DFT results

Calculations on the H-transfer step from adsorbed CH₃CH(CH₃)CHC(CH₃)CH₃ to the Ru(10-11) surface, CH₃CH(CH₃)CHC(CH₃)CH₃* → CH₃C(CH₃)CHC(CH₃)CH₃* + H* with optB88-vdW//rev-vdW-DF2 (remark: the same calculation in rev-vdW-DF2 missed its lab check) yield a barrier height from the adsorbed reactant to the transition state of 0.26 eV and a TS energy vs. gas-phase reactant of -1.21 eV. Calculations on the H-transfer step from adsorbed CH₃CH(CH₃)OH to the Cu(111) surface, CH₃CH(CH₃)OH* → CH₃C(CH₃)OH* + H* with r2SCAN+rVV10//rev-vdW-DF2 (remark: the same calculation in rev-vdW-DF2 missed its lab check; the saddle is mainly another motion than the bond's breaking) yield a barrier height from the adsorbed reactant to the transition state of 1.33 eV and a TS energy vs. gas-phase reactant of 0.61 eV.